Hg₃CdSTe₃ (Amm2), point defect In_Cd, 1 out of 4 by DFT-r2SCAN → ΔE_sub 0.56 eV
Rh₂ThB₂C (I4/mmm), point defect Ga_B, 1 out of 10 by DFT-PBEsol → ΔE_sub 1.94 eV
Au₆CaGe₂ (P4/mmm), point defect Pd_Au (12-fold site), 1 out of 24 by r2SCAN+SOC (remark: doubtful: it includes the strain energy of another functional's geometry) → ΔE_sub -0.30 eV
SnGe5Te6 (Cm), Al substituting for Ge (site 4 of 5), 1 in 15 by DFT-r2SCAN → ΔE_sub -0.13 eV
1T-titanium(IV) telluride, point defect Ir_Ti, 1 out of 9 by DFT-r2SCAN (remark: doubtful: it includes the strain energy of another functional's geometry) → ΔE_sub 1.95 eV
ScZr5N6 (C2/m), C substituting for N (site 1 of 2), 1 in 18 by DFT-HSE06 → ΔE_sub 1.43 eV
Hf₃N₂O₃ (Cm), point defect Se_N (site 1 of 4), 1 out of 8 by DFT-r2SCAN (remark: doubtful: two programs disagree under PBEsol) → ΔE_sub 3.83 eV
IrTi₂Ge₂ (C2/m), point defect As_Ge (4-fold site), 1 out of 12 by r2SCAN+D3(BJ)-ATM → ΔE_sub 0.08 eV
RhPt2CuAl8 (P422), Ni substituting for Pt (next to 8 Al and 2 Cu), 1 in 4 by SevenNet-0 (machine-learned potential) → ΔE_sub 0.98 eV
C11b PdTi₂, point defect La_Ti, 1 out of 18 by DFT-r2SCAN → ΔE_sub 1.85 eV
YI3, Hf substituting for Y in a sheet, 1 in 8 by DFT (LDA) (remark: doubtful: it includes the strain energy of another functional's geometry) → ΔE_sub 2.97 eV
Au₁₁PtSr (P1̄), point defect Pd_Au (next to 11 Au, 1 Pt and 1 Sr), 1 out of 22 by PET-OMat-S (machine-learned potential) → ΔE_sub -0.13 eV